Calculated properties

| formula | space group | case | functional | calculated band gap [eV] | measured |
|---|---|---|---|---|---|
| Bi₄Sb₂Te₉ | - | isolated sheet, biaxial in-plane strain ε = -0.5% | PBEsol | 0.8 | - |
| ZrMo₃S₈ | Pmm2 | - | PBE+D3(BJ) | 0.0 | - |
| T2-Mo₅B₂Si | - | at 15 gigapascals | AM05 | 0.0 | Mo5B2Si (Mo5B2Si type (T2 phase), I4/mcm) at ambient pressure: band gap = 0 eV (a metal, no gap) |
| BaPt5 | P6/mmm | +0.5% biaxial strain in the (11-20) plane | PBEsol | 0.0 | - |